Simulation summary

HfTl$_{4}$Te$_{4}$ in R-3 by r2SCAN+rVV10 → total magnetic moment per atom 0.00 μB per atom
Sr$_{2}$TeF$_{2}$ in I4/mmm by an optimally tuned hybrid (PBE-based) → optimally tuned short-range exact-exchange fraction 36.7 %, ⟨r²⟩ − ⟨r⟩² of the Wannier function used for tuning 3.60 Å²